DFT results

- amorphous InGaZnO4 with 6.9 OH per nm², surface Ga atom (bonded to 3 O, and to O of the adsorbate; 1.3 Å below the adsorbate-free surface's top heavy atom) beside intact adsorbed hexafluoroacetylacetone (enol), coverage 0.86 per nm²: r2SCAN ΔSCF on r2SCAN+rVV10 geometries (remark: its lab check passed, but had no case like this; one small patch, and a learned potential made the glass; the surface is metastable, as it has a lower form; its calibration, in a metal, may not carry over; at best metastable, as a reacted form is lower; a bond of the surface opens) EB(Ga 2p3/2) (adsorbate-free surface E_vac = 0, calibrated to one experimental line) 1122.58 eV
- clean GaN(10-10) slab: HSE06 ΔSCF on r2SCAN+rVV10 geometries (remark: its lab check passed, but had no case like this; its calibration, in a metal, may not carry over) Ga 2p3/2 core ionization energy at an interior site around 5 Å deep (from the vacuum level, calibrated to one experimental peak) 1121.52 eV